Computed values

compound; symmetry; case; functional; remark; result
the gas-phase reaction CH3CCH → CH2CCH + H; -; -; a collision-limit estimate on ωB97M(2)//PBE0-D3(BJ) with Lindemann falloff; not checked against measurements; log10 of an upper bound on the rate constant in s⁻¹ (300 °C, in 100 Pa of N2) -18.6
the gas-phase protolysis Ir(MeCp)(cod) + HCl → Ir(cod)Cl + MeCpH; -; MeCpH: 1-methylcyclopentadiene, cod: 1,5-cyclooctadiene; transition-state theory with Eckart tunneling on PW6B95-D3(BJ)//ωB97X-D3(BJ); the same calculation in ωB97M-V missed its lab check on rates; "log10 of the rate constant in cm³ molecule⁻¹ s⁻¹ (100 °C, high-pressure limit) -26.9; log10 of the rate constant in cm³ molecule⁻¹ s⁻¹ (200 °C, high-pressure limit) -24.1; log10 of the rate constant in cm³ molecule⁻¹ s⁻¹ (300 °C, high-pressure limit) -22.2; log10 of the rate constant in cm³ molecule⁻¹ s⁻¹ (400 °C, high-pressure limit) -20.9"
amorphous HfO2 with 6.7 OH per nm²; -; "reaction [C5H7O2]* + Hf(NEtMe)4 → NEtMe* + [C5H7O2]Hf(NEtMe)3* (Hf(NEtMe)4 = tetrakis(ethylmethylamido)hafnium) at a full inhibitor layer of acetylacetone (enol) (bound by Hacac + OH* → C5H7O2* + H2O; 3.3 per nm²), less one molecule per cell,, 1.19 nm² cell, gas at 10 Pa"; transition-state theory on rev-vdW-DF2//r²SCAN+rVV10; "not checked against measurements; crowded by its periodic images; from a constrained structure, not a true saddle; one patch of a glass that a learned potential made; other bonds change too; the product can fall back, so it assumes a further step that takes 1 s; with estimated vibrations"; "log10 of the net rate per site in s⁻¹, ignoring competing reactions (150 °C) -29.8; log10 of the net rate per site in s⁻¹, ignoring competing reactions (250 °C) -25.8; log10 of the net rate per site in s⁻¹, ignoring competing reactions (350 °C) -23.2"
clean Si(001)-2×1, with its top two layers of Ge; -; neutral Ge atom on Si's site, 2.36 nm² cell; RPBE//r²SCAN+rVV10; r2SCAN+rVV10 missed its lab check; "segregation energy from the ninth atomic layer to the third atomic layer (between the dimer rows) (negative if favourable) -0.06 eV; segregation energy from the ninth atomic layer to the third atomic layer (under a dimer row) (negative if favourable) -0.03 eV; segregation energy from the ninth atomic layer to the fourth atomic layer (between the dimer rows) (negative if favourable) -0.03 eV; segregation energy from the ninth atomic layer to the fourth atomic layer (under a dimer row) (negative if favourable) 0.02 eV; segregation energy from the ninth atomic layer to the sixth atomic layer (negative if favourable) 0.00 eV"
α-cristobalite SiO2(101) with 4.9 single silanols per nm²; -; "O atom (in C6H20HfN3O3Sn; bonded to H, Sn and Hf) of the adsorbed product of the step Sn-O-H* + Hf(NMe2)4 → Sn-O-Hf(NMe2)3* + HNMe2 (earlier: SnCl4 binds at O-H and loses Cl as HCl, then H2O replaces the grafted group's Cl with OH, releasing HCl (three times)), coverage 0.61 per nm²"; HSE06 ΔSCF on r²SCAN+rVV10 geometries; "not checked against measurements; the product may have lower forms"; core-level O 1s binding-energy shift (relative to O bonded to 2 H in gaseous H2O) -2.18 eV
COOH on Ru(0001) precovered with 1.3 ethylbenzene molecules per nm²; -; 1.59 nm² cell, PhEt: ethylbenzene; r²SCAN+rVV10//rev-vdW-DF2; the same calculation in rev-vdW-DF2 missed its lab check on clean surfaces; formation energy (against H2O(g), CH4(g) and H2(g)) 0.81 eV
gaseous Ni(CO)2; -; name: dicarbonylnickel; ωB97M-V without VV10//ωB97X-D3(BJ); not checked against measurements; mean static electronic polarizability 9.26 Å³
4H-SiC; #186; La_{C} center, 4H polytype, hexagonal (h) C site, charge -1, La relaxed off the site, no free-carrier scattering, 1e20 defects/cm³, 300 K, relaxation-time approximation; r²SCAN + T-matrix and Boltzmann transport; "this method missed its lab check on dopants that give free carriers; the defect's scattering is probably a little low"; "phonon frequency (below which 50% of the heat is carried) 2.1 THz; phonon mean free path (below which 50% of the heat is carried) 720 nm"